Calculated properties

DFT-PBEsol run on (2×1) Si(001) with H termination everywhere else, band of the symmetric Si-H stretch of SiH3 bonded to Ge (one mode per cell) at the reacting site after the step Si2H6(g) → SiH3* + SiH3* (at the two atoms of one dimer (bare Si and bare Ge)), 2.4 nm² cell (remark: the product may have lower forms) finished: mean bond distance of the stretching bonds = 1.499 Å
DFT-PBEsol run on hydroxylated α-cristobalite SiO₂(101) (single silanols, 4.9 OH/nm²), band of the O-H stretch of hydrogen-bonded OH bonded to Si (one mode per cell) at the reacting site after the step O-H* + RuCp2 → O-Ru(C5H5)* + CpH, 1.6 nm² cell (remark: the product may have lower forms) finished: mean bond distance of the stretching bonds = 0.996 Å
rev-vdW-DF2 run on (0001) face of beta-Si₃N₄ carrying 6.0 NH₂ sites and 6.0 NH sites per nm², band of the symmetric N-H stretch of hydrogen-bonded NH2 bonded to two Si (one mode per cell) at the reacting site after the step N-MoCl4* + NH3 → N-MoCl3(NH2)* + HCl (earlier: MoCl5 binds at N-H and loses Cl as HCl; one surface proton had also moved), 1.5 nm² cell (remark: the product may have lower forms) finished: mean bond distance of the stretching bonds = 1.059 Å
r²SCAN+rVV10 run on clean Si0.25Ge0.75(001)-2×1, band of the Si-H stretch of SiH bonded to two Ge and Si (one mode per cell) at the reacting site after the step Si2H6(g) → Si2H5* + H* (at the two atoms of one dimer (bare Si and bare Si)), 2.5 nm² cell (remark: the product may have lower forms) finished: mean bond distance of the stretching bonds = 1.493 Å, Cartesian force constant of the bonded pair projected onto the bond axis = 16.1 eV/Å²
DFT-PBEsol run on hydroxylated α-Al2O3(0001), with 15.3 bridging OH per nm², band of the antisymmetric Mo-O stretch of O bonded to two Al and Mo (mixed with the bend of OH bonded to two Al; skeletal bend at Al bonded to six O; one mode per cell) at the reacting site after the step O-H* + O-MoF5* → (O)2MoF4* + HF (earlier: MoF6 binds at O-H and loses F as HF), 1.4 nm² cell (remark: the product may have lower forms) finished: mean bond distance of the stretching bonds = 1.849 Å
rev-vdW-DF2 run on hydroxylated monoclinic HfO2(-111), with 2.3 terminal OH and 2.3 bridging OH per nm², band of the O-H stretch of hydrogen-bonded OH bonded to two Hf (one mode per cell) at the reacting site before the step OH* + aniline → NHPh* + H2O, 1.3 nm² cell finished: mean bond distance of the stretching bonds = 1.012 Å
rev-vdW-DF2 run on AlN(0001) slab with its topmost Al atoms present as 75% Al–NH₂ and 25% Al–NH₃, band of the N-H stretch of hydrogen-bonded NH3 bonded to Al (the higher in wavenumber of 2 such; 3 modes per cell), 1.0 nm² cell (remark: the slab has an unscreened polarization field) finished: mean bond distance of the stretching bonds = 1.040 Å
DFT-PBEsol run on dimerized Ge(100) slab (2×1 reconstruction, one terminal H per dimer atom), band of the antisymmetric C-H stretch of CH3 bonded to C (6 modes per cell) at the reacting site after the step Ge-H* + Hf(NEtMe)4 → Ge-Hf(NEtMe)3* + HNEtMe, 1.3 nm² cell (remark: the product may have lower forms) finished: mean bond distance of the stretching bonds = 1.103 Å